DFT results

* ordered Ba0.5Sr0.5Cd2 [Imm2, No. 44]: r²SCAN volume 30.5 Å³ per atom
* AgPS3 [C2/m, No. 12]: r2SCAN+rVV10 formation energy -0.24 eV per atom